Simulation summary

- α-cristobalite SiO2(101) slab with single (Q3) silanols at a coverage of 4.9 nm⁻², O atom (in C5H13O2Si; bonded to C and Si; accepting an H bond from O; one of 2 alike) of the adsorbed product of the step O-H* + Si(nPr)(OMe)3 → O-Si(nPr)(OMe)2* + MeOH, adsorbed at a surface density of 0.61 × 10¹⁴ per cm²: PBEsol ΔSCF on r²SCAN+rVV10 geometries (remark: its lab check passed, but had no case like this; the product may have lower forms) O 1s core-level binding energy (CLBE, from the surface's pre-adsorption vacuum level, aligned to one measured peak) 538.40 eV, O 1s binding energy shift relative to the substrate peak 0.46 eV
- magnesium aluminum oxide spinel (space group #227), interstitial boron atom (B_{i}): r²SCAN with HSE06 band edges (remark: a lower state may be missing; a charge may not be stable; a further charge may be stable) lowest value of q among the stable charge states -2 e
- tetragonal (P42/nmc) ZrO2 with La on 6.25% of the cation sites, Ce on 3.12% of the cation sites and compensating vacancies on 1.56% of the O sites, stress-free, one quasi-random Zr29La2CeO63 cell: r²SCAN+rVV10 density 6.141 g/cm3, effective IR-active phonon frequency 220 1/cm
- gaseous AlCl3, name: aluminium trichloride: B2GP-PLYP-D3(BJ)//ωB97X-D3(BJ) vertical ionization potential 11.77 eV, adiabatic ionization potential 11.38 eV
- diffusion of the interstitial O along the Σ5 (310)[001] symmetric tilt grain boundary in CsCl-type RuAl: r2SCAN meta-GGA (remark: not checked against measurements) segregation energy of the defect from the RuAl lattice interior (negative = trapped at the boundary) -1.69 eV
- β-phase Si3N4 (0001) surface functionalized with NH2 at 6.0 groups/nm² and NH at 6.0 groups/nm², etch step (*N)2SiF2 + H2S(g) → (*N)SiF2(SH) + *NH (H2S breaking the Si-N back bond; once the site has reacted with 1 HF; the site also has a dative bond to *NH2), A_cell = 1.50 nm²: r²SCAN+rVV10 outward supercell dipole with surface-bound products minus that of the starting surface -0.25 e Å
- niobium trialuminide (space group #139), vacancy on the aluminum sublattice (V_{Al}), Wyckoff site of multiplicity 2 (4/mmm) in the D022-ordered structure: r2SCAN meta-GGA ΔV_rel, 108-site supercell -2.3 Å3
- the gas-phase dissociative ionization e⁻ + Al(SiH3) → Al + SiH3⁺ + 2 e⁻: r²SCAN-D4//ωB97X-D3(BJ) (remark: not checked against measurements) thermodynamic threshold energy at 0 K 10.55 eV
- p(2×1)-O/Mo(110) (0.5 ML, threefold hollow), surface Mo atom (bonded to 2 O and 9 Mo, and to N of the adsorbate; 1.1 Å below the adsorbate-free surface's top heavy atom) beside adsorbed atomic N, adsorbed at a surface density of 0.89 × 10¹⁴ per cm²: PBEsol ΔSCF on r²SCAN+rVV10 geometries Mo 3d5/2 core-level binding energy relative to EF (calibrated against one experimental peak) 228.25 eV, Mo 3d5/2 binding energy shift relative to the substrate peak 0.36 eV
- Si_3≡Si• defect near the interface of the HfO2/SiO2/Si(001) stack, 0.4 Å into the Si from interface 1, the upper (001) face of Si against SiO2, total charge 0, reaction: Si-H → bare Si + H in a nearby bond: r2SCAN meta-GGA (remark: one path at one site in one model; the products have a lower arrangement; only H's modes are counted; the same calculation in HSE06 missed its lab check) vibrational zero-point term in the forward activation barrier for ¹H -0.057 eV, ZPE correction to the forward barrier (D) -0.040 eV, ZPE correction to the reverse activation energy (H) -0.069 eV, zero-point energy correction to the reverse barrier for deuterium -0.048 eV, reaction-energy shift from zero-point motion for ¹H 0.012 eV, ZPE correction to ΔE_rxn with D in place of H 0.008 eV
- amorphous multicomponent oxide with In, Ga and Zn cations in a mole ratio of 1:2:1, O atom (bonded to 1 In, 2 Ga and 1 Zn; 3.17 Å from the defect) at interstitial H (charge -1; as a hydroxyl; nearest metals Zn at 2.3 Å, Ga at 2.4 Å, Zn at 2.9 Å, In at 2.9 Å and Ga at 3.0 Å): r2SCAN meta-GGA (remark: not checked against measurements; a learned potential made the glass; metals trap two of the electrons, and in HSE06 such forms are almost never as stable as charge +1; includes a lasting rearrangement of the glass; without the cell's charged background, about 0.2 eV higher per unit of positive charge; with the core hole its sign may differ) O 1s BE shift (initial state only) vs. mean O BE of the defect-free film -0.20 eV, change in the atom's initial-state O 1s binding energy on introducing the defect -0.20 eV
- CH3CH* → CH2CH* + H* on the Mo/Si-terminated (110) surface of tetragonal MoSi2: harmonic transition-state theory on optB88-vdW//rev-vdW-DF2 (remark: the same calculation in rev-vdW-DF2 missed its lab check on barriers) log10 of the forward rate coefficient in s⁻¹ at 200 °C 6.9, log10 of the forward rate coefficient in s⁻¹ at 300 °C 7.9, log10 of the forward rate coefficient in s⁻¹ at 400 °C 8.6, log10 of the reverse reaction rate per site in s⁻¹ at unit coverages and 300 °C 8.2
- (10-10) surface of ruthenium: r²SCAN+rVV10 (remark: the slab's magnetism may be an artefact) electron work function 4.87 eV
- wurtzite aluminum nitride, germanium at the nitrogen position (Ge_{N}), spin magnetic moments of 2 and 3 μB in charge states +3 and +2, respectively: HISS (remark: one charge is never the lowest (negative U)) configuration-coordinate difference ΔQ between the q = +3 and q = +2 equilibrium geometries 5.91 amu^½ Å, largest shift in atomic position between the relaxed +3 and +2 charge states 0.63 angstrom
- (110) face of silicon capped with chlorine atoms, reaction SiH2(g) + Cl* → SiH2Cl* (insertion in a surface bond) at a surface Si atom, in-plane supercell area 1.25 nm²: transition-state theory on HSE06-D3(BJ)//r²SCAN+rVV10 with a CCSD(T) cluster correction (remark: not checked against measurements; a structure isn't fully relaxed; includes the strain of a crowded layer) lg(r/s⁻¹) per free surface site, gas → TS, 1 Torr, 400 °C 0.2, lg(r/s⁻¹) per free surface site, gas → TS, 1 Torr, 600 °C 0.6, lg(r/s⁻¹) per free surface site, gas → TS, 1 Torr, 800 °C 0.9, lg(r/s⁻¹) per free surface site, gas → TS, 1 Torr, 1000 °C 1.2
- Ir (space group Fm-3m), slip by 1/2[1-10] on (111): r2SCAN meta-GGA (remark: not checked against measurements) γ_usf with in-plane atomic positions held fixed and relaxation along the plane normal 1280 mJ/m², fractional slip displacement at the energy maximum, relaxed only along the plane normal 0.5, ideal shear strength (atoms relaxed only normal to the slip plane) 18.12 GPa